| crystal | symmetry | system | method | remark | result |
|---|---|---|---|---|---|
| Y2O3 | Ia-3 | bixbyite-type structure, in tension along [100], other stresses relaxed | r²SCAN | - | Young's modulus (at small strain) 148 GPa |
| AlOF (amorphous) | - | ligand transfer F* + GeCl4 → Cl* + GeFCl3, which hands Cl to a top Al atom (originally bonded to 4 F and 2 O), cell area 1.39 nm² | transition-state theory on RPBE//r2SCAN+rVV10 | r2SCAN+rVV10 missed its lab check on barriers; one site of one small amorphous model; the starting site has a lower form | log10 of the rate of crossing the barrier in s⁻¹ (from the gas at 1 Torr, per free site, 150 °C) -21.7; log10 of the rate of crossing the barrier in s⁻¹ (from the gas at 1 Torr, per free site, 250 °C) -17.4; log10 of the rate of crossing the barrier in s⁻¹ (from the gas at 1 Torr, per free site, 350 °C) -14.5 |
| cleavage of AlBr₂I* into AlBr₂* + I* on a D0₂₃ ZrAl₃(110) slab terminated by Al | - | - | optB88-vdW//rev-vdW-DF2 | this method puts whole depositions too far uphill | reaction energy (each species adsorbed separately) -0.15 eV |
| hydroxylated α-Al2O3(0001), with 15.3 bridging OH per nm² | - | band of the bend of OH bonded to two Al (mixed with the bend of OH bonded to two Al and Ru; the lower in wavenumber of 2 such; one mode per cell) at the reacting site after the step O-H* + Ru(EtCp)2 → O-Ru(EtCp)* + EtCpH, 1.4 nm² cell | GGA-PBEsol | not checked against measurements; the product may have lower forms; less sure, as it couples to atoms that were held | infrared intensity (per cell, field normal to the surface) 0.3 km/mol |
| missing Si atom near the SiO₂/4H-SiC(1-100) interface | - | 4H-SiC region, 1.9 Å from interface no. 1, 4 C in the site's first coordination shell | HSE | one site in one model; the defect moves or rebonds away from this site; its rebonding leaves an atom further out short of a bond | net spin moment (charge state +2) 0.00 μB; shortest distance across the vacancy, C-C (charge state +2) 1.49 Å |
| Ti₅Si₃ | P6₃/mcm, #193 | H interstitial migration, tunneling neglected, along the fastest direction [001] | r2SCAN+rVV10 + harmonic transition-state theory on rescaled r2SCAN geometries and vibrations | not checked against measurements | log10 of the diffusivity in m²/s (100 °C) -12.7; log10 of the diffusivity in m²/s (400 °C) -9.8; log10 of the diffusivity in m²/s (800 °C) -8.5; activation energy of diffusion (Arrhenius slope at 400 °C) 0.47 eV; log10 of the diffusion prefactor D0 in m²/s (400 °C) -6.3 |
| hexagonal La₂O₃ | P-3m1, #164 | Ni_{La} center, charge -2, spin 1/2, about C1 symmetry, nucleus: La with 7 O at 2.37 to 2.75 Å, 4.63 Å from the atom with the most spin | r2SCAN on HSE06 geometries | - | net spin on the atom (in its Voronoi cell) 0.004 electrons |
| amorphous InGaO_x (In/Ga = 1/2) | - | O atom (neighbours Ga at 1.90 Å (which has 5 O), Ga at 1.91 Å (5 O), In at 2.15 Å (5 O)), undefected host, quenched structure no. 5 | HSE06 ΔSCF on r2SCAN geometries | not checked against measurements; a learned potential made the glass | core-level O 1s binding-energy shift (relative to its element's mean in the defect-free film) -0.68 eV |